Calculated properties

* cubic NdCd (#221): LDA theoretical band gap 0.0 eV
* orthorhombic CoNiPdInSb (#26), 2 + 2 superlattice: r2SCAN theoretical band gap 0.0 eV
* trigonal Hf6Ge2N (#162): rev-vdW-DF2 theoretical band gap 0.0 eV
* chalcopyrite CuBSe2 (I-42d): rSCAN theoretical band gap 1.7 eV
* monoclinic Rb2K2ZnCdPbSn (#8), 1 + 1 superlattice: GW (G₀W₀@r2SCAN) theoretical band gap 0.7 eV
* rhombohedral Sc4Te2SeS (#160), 1 + 1 superlattice: LDA theoretical band gap 0.0 eV
* hexagonal scandium monoantimonide (#194): PBEsol theoretical band gap 0.0 eV
* tetragonal ordered Os4Al0.5Ga0.5 (#83), 1 + 1 superlattice: optB86b-vdW theoretical band gap 0.0 eV
* Mn2CoNiSi2 (P21/c), 2 + 2 superlattice: HSE06 theoretical band gap 0.0 eV
* orthorhombic Ta3Ti3WIr5 (#65), 2 + 2 superlattice: BEEF-vdW theoretical band gap 0.0 eV
* tetragonal AgAuGa2S4 (#82), 1 + 1 superlattice: PBEsol theoretical band gap 0.3 eV
* tetragonal Ti4Fe2IrRh (#129), 2 + 2 superlattice: PBEsol+DMFT theoretical band gap 0.0 eV
* AlB2-type zirconium boride (#191): r2SCAN theoretical band gap 0.0 eV
* BeMgCdSSe2 (Pmn21), 2 + 2 superlattice: HSE06 theoretical band gap 2.9 eV
* antiperovskite Ca3SnO (#221): LDA (remark: doubtful) theoretical band gap 0.0 eV
* monoclinic TaTiSi4 (#13), 2 + 2 superlattice: r2SCAN theoretical band gap 0.0 eV